Simulation summary

NaCuMn3Se4 [Pmm2]
functional: r2SCAN meta-GGA
volumetric mass density: 4.31 g/cm^3
energy above the lowest-energy combination of other phases: 20 meV/atom
E$_{coh}$: 3.62 eV atom⁻¹

Mo$_{8}$U [R-3]
functional: DFT (PBE)
volumetric mass density: 11.49 g/cm^3
energy above the lowest-energy combination of other phases: 51 meV/atom
E$_{coh}$: 6.26 eV atom⁻¹
N(E$_{F}$): 0.71 per eV per atom

oP10-chromium tetraboride
functional: DFT (PBE)
volumetric mass density: 4.30 g/cm^3
energy above the lowest-energy combination of other phases: -59 meV/atom
E$_{coh}$: 6.14 eV atom⁻¹
N(E$_{F}$): 0.08 per eV per atom
measured: density = 4.25 g/cm³ (orthorhombic)

TlZn$_{2}$CuPd$_{6}$ [P4/nmm]
functional: r2SCAN meta-GGA
volumetric mass density: 11.63 g/cm^3
energy above the lowest-energy combination of other phases: 2 meV/atom
E$_{coh}$: 3.74 eV atom⁻¹
N(E$_{F}$): 0.25 per eV per atom

AgCs$_{3}$Se$_{2}$ [R-3c]
functional: r2SCAN meta-GGA
volumetric mass density: 4.07 g/cm^3
energy above the lowest-energy combination of other phases: -29 meV/atom
E$_{coh}$: 2.74 eV atom⁻¹

Ca2AuAs [Fm-3m]
functional: r2SCAN meta-GGA
volumetric mass density: 6.20 g/cm^3
E$_{coh}$: 3.71 eV atom⁻¹

OsSi2 [C2/m]
functional: r2SCAN meta-GGA
volumetric mass density: 9.65 g/cm^3
energy above the lowest-energy combination of other phases: 72 meV/atom
E$_{coh}$: 6.23 eV atom⁻¹
N(E$_{F}$): 0.09 per eV per atom
measured: OsSi2 (orthorhombic, Cmce): density = 9.66 g/cm³

CrLiS$_{2}$ [P-3m1]
functional: r2SCAN meta-GGA
volumetric mass density: 3.25 g/cm^3
energy above the lowest-energy combination of other phases: -79 meV/atom
E$_{coh}$: 4.04 eV atom⁻¹
measured: density = 3.26 g/cm³ (ordered NiAs type, X-ray density, X-ray diffraction)

TaTl$_{3}$S$_{4}$ [R32]
functional: r2SCAN meta-GGA
volumetric mass density: 5.63 g/cm^3
energy above the lowest-energy combination of other phases: 25 meV/atom
E$_{coh}$: 4.05 eV atom⁻¹

Au$_{4}$LaLiO$_{8}$ [I-4]
functional: r2SCAN meta-GGA
volumetric mass density: 9.49 g/cm^3
energy above the lowest-energy combination of other phases: -20 meV/atom
E$_{coh}$: 4.11 eV atom⁻¹

VMgO$_{3}$ [Cc]
functional: r²SCAN+U
volumetric mass density: 4.15 g/cm^3
energy above the lowest-energy combination of other phases: 54 meV/atom

Be$_{2}$Mg$_{5}$B$_{12}$ [P6/mmm]
functional: DFT (PBE)
volumetric mass density: 2.50 g/cm^3
E$_{coh}$: 4.81 eV atom⁻¹
N(E$_{F}$): 0.23 per eV per atom